ion-pair production in the gas phase (e + FeI(CO)$_{2}$ → CO⁺ + FeI(CO)⁻ + e)
functional: r2SCAN-D4//ωB97X-D3(BJ)
remark: not checked against measurements
thermochemical threshold E$_{th}$(0 K): 13.40 eV

zinc blende GaAs, interstitial K
functional: r2SCAN with HSE06 band edges + a hydrogenic model with r2SCAN's band mass
remark: a lower state may be missing; spin-orbit coupling matters here, and is left out
(+1/0) CTL above the VBM: 1.35 eV
(+1/0) CTL below the CBM: 0.01 eV

transition state of the gas-phase abstraction Rh(MeCp)(chd) + H → Rh(cyclo[C(CH2)CHCHCHCH])(chd) + H2, doublet path; chd: 1,3-cyclohexadiene
functional: ωB97X-D3(BJ)
C···H separation in the bond undergoing cleavage: 1.29 Å
C-H Mayer bond order (breaking bond): 0.57
H–H distance of the bond being formed: 1.00 Å
H-H Mayer bond order (forming bond): 0.41

aqueous oxidation of the Si-Si bond of SiH2-SiH2 in the ring SiH2(SiH2)3 (a cluster model of amorphous silicon) by peracetic acid, stepwise oxidative pathway, 1 M etchant, 3 added explicit waters
functional: ωB97M-V/SMD//B3LYP-D4
remark: this method missed its lab check
electronic energy change on forming the reactant complex from the isolated reactants: -29.2 kJ/mol
E$_{elec}$ rel. to isolated reactants (TS1, Si-O formation, 2 × H transfer): 32.6 kJ/mol
electronic energy of the intermediate relative to the separated reactants (with the bond whole): 28.0 kJ/mol
electronic energy of the second transition state relative to the separated reactants (Si-O forms, Si-Si breaks, O-O breaks and 2 H transfers): 44.5 kJ/mol
ΔE$_{elec}$ of the product complex vs. separated reactants: -565.8 kJ/mol

wurtzite GaN with Lu on 8.33% of the cation sites, (0001) film at -2% biaxial strain, one quasi-random Ga44Lu4N48 cell, uniform polarization reversal through the layered hexagonal structure
functional: HSE06 on r2SCAN+rVV10 geometries
remark: not checked against measurements
ferroelectric switching energy barrier: 596.7 meV per formula unit

SiCl$_{4}$* → SiCl$_{3}$* + Cl* on the Si-terminated Mo$_{5}$Si$_{3}$(110) surface
functional: harmonic transition-state theory on rev-vdW-DF2
remark: this method missed its lab check on barriers
log10 of the forward rate constant in s⁻¹ at 200 °C: 6.7
log10 of the forward rate constant in s⁻¹ at 300 °C: 7.7
log10 of the forward rate constant in s⁻¹ at 400 °C: 8.4
log10(k$_{rev}$/s⁻¹) at 300 °C, per site at unit coverages: -5.8
log10 of the fraction of gas-phase collisions with the surface that lead to reaction at 300 °C: -4.9

Mo monomer on W(110) with a quarter of the first-layer atoms replaced by Pt
functional: r2SCAN+rVV10
remark: this method missed its lab check on metal adatoms; the added element's arrangement is assumed
adsorption energy relative to the free atom (negative = bound): -5.235 eV

reactant complex of the gas-phase reaction Si(CH3)3(N(CH3)2) + Si(OH)3(Si(OH)3) → Si(CH3)3(Si(OH)3) + Si(OH)3(N(CH3)2), singlet; second reactant: a molecular model of an oxygen vacancy, which is an Si-Si bond; surface modeled: silica
functional: ωB97X-D3(BJ)
r_Si–N (bond cleaved in the reaction): 1.76 Å
Mayer bond order of the reaction's scissile Si–N bond: 0.94
distance between the two Si atoms of the breaking bond: 2.32 Å
bond order (Mayer) of the cleaving Si–Si bond: 0.88
interatomic distance for the Si-Si bond made in the reaction: 5.42 Å
MBO(Si–Si) for the bond made in the reaction: 0.00

hexagonal TaSi$_{2}$ [P6$_{2}$22, No. 180], Co diffusion via vacancies, occupying the Ta lattice site, associated with a missing Ta atom
functional: RPBE on r2SCAN geometries
remark: not checked against measurements
binding energy of the solute–vacancy pair (positive values mean binding): 0.15 eV

tetragonal WSi$_{2}$ [I4/mmm, No. 139], cleavage along the (100) plane, C11b phase, cleavage at an interlayer spacing of 1.61 Å, mixed W/Si termination on both faces
functional: r2SCAN
remark: not checked against measurements
Griffith work of fracture after relaxation in a 1×1 in-plane cell (both fracture surfaces together): 5.77 J/m²
rigid decohesion energy (sum over both surfaces, no relaxation): 6.10 J/m²
ideal cleavage strength (rigid separation): 44.9 GPa
opening displacement at peak traction: 0.6 Å
rigid W$_{sep}$ per broken bond: 0.79 eV

amorphous In-Zn oxide (In:Zn = 1:3), Zn atom (bonded to 4 O; 2.58 Å from the defect) at an O vacancy (charge +2; the missing O was bonded to 2 In and 2 Zn; nearest metals In at 2.1 Å, Zn at 2.6 Å, Zn at 2.6 Å, In at 2.7 Å and Zn at 3.2 Å)
functional: r2SCAN
remark: such values missed their lab check; a learned potential made the glass; includes a lasting rearrangement of the glass
⁶⁷Zn NQCC (C_Q): -21.4 MHz
asymmetry parameter of the nuclear quadrupole interaction: 0.41

amorphous Al2O3 with 7.2 F per nm², reaction aniline → NHPh* + H* (by N-H scission), 1.11 nm² cell
functional: rev-vdW-DF2//r2SCAN+rVV10
remark: r2SCAN+rVV10 missed its lab check on barriers; one patch of a glass that a learned potential made; the slab has a lower form
transition-state energy referenced to the reactants at infinite separation: -0.08 eV

elementary step (CH$_{3}$)$_{3}$CNH$_{2}$* + * → (CH$_{3}$)$_{3}$CNH* + H* on Mo(321)
functional: rev-vdW-DF2
remark: not checked against measurements
reaction energy relative to isolated adsorbed species, without coadsorbate interactions: -1.19 eV

IrSi(011) (axes b < a < c), Si-terminated, with an atomic Ir adlayer, simulation cell of 1.57 nm² in the surface plane
functional: rev-vdW-DF2
remark: at best metastable in rev-vdW-DF2; lies above a mixture of thinner and denser layers in rev-vdW-DF2; may be far too high, as forms that rebuild the surface were set aside
Φ at 15.3 adsorbates per nm²: 5.55 eV
adsorbate Bader charge, averaged over the adlayer, at 15.3 adsorbates/nm²: -0.28 e

interstitial O at the Σ3 (111)[1-10] symmetric tilt grain boundary in fluorite NiSi2, 1 solute atom per 0.88 nm²
functional: r2SCAN
remark: not checked against measurements
most negative segregation energy from an interstitial site in bulk NiSi$_{2}$ (negative if segregation is favoured): -1.72 eV

Ru(dmpd) adsorbed on Ru(10-11), dmpd: 2,4-dimethylpentadienyl
functional: RPBE//rev-vdW-DF2
remark: the same calculation in rev-vdW-DF2 missed its lab check
formation energy (reference species: Ru(s), CH$_{4}$(g), H$_{2}$(g)): 7.33 eV